a freestanding (1̄11)-oriented monoclinic ZrO₂ (P21/c) thin film with a thickness of 6 cation layers (2 Zr of the second cation layer replaced by In, with 1 O vacancy, per 44 Å² cell, no adsorbates) was studied in one-shot HSE06 on r2SCAN+rVV10 orbitals and geometries (remark: the same calculation in r2SCAN+rVV10 missed its lab check; includes a move of the O vacancy to the surface), where its In segregation energy relative to the film centre, negative when favourable equals -0.272 eV per In.
Within r2SCAN on r2SCAN+rVV10 geometries, a freestanding (001)-oriented monoclinic Hf₀.₅Zr₀.₅O₂ (P21/c) thin film with a thickness of 6 cation layers (alternate Hf and Zr planes, 2×1 cell, no passivation, 2 In for Hf and 1 V_O per 53 Å² of cell area, dopants just beneath the outermost cation layer of the face with the lower vacuum level before doping) (remark: the same calculation in r2SCAN+rVV10 missed its lab check; includes a lasting rearrangement of the host) is found to have an In segregation energy relative to the film centre, negative when favourable of -0.173 eV per In.
an unsupported 6-cation-layer (100) slab cleaved from ferroelectric o-HfO₂ (Pca21) (2 In_Hf (top cation layer) + 1 V_O per 1×2 cell, cell area 51 Å², clean slab, polar axis ∥ [001]) was studied in r2SCAN+rVV10 (remark: this method missed its lab check; the doped film is only metastable; the doped film is only metastable with the dopants in the middle; includes a rearrangement of a face with the dopants in the middle), where its In segregation energy relative to the film centre, negative when favourable equals -0.715 eV per In.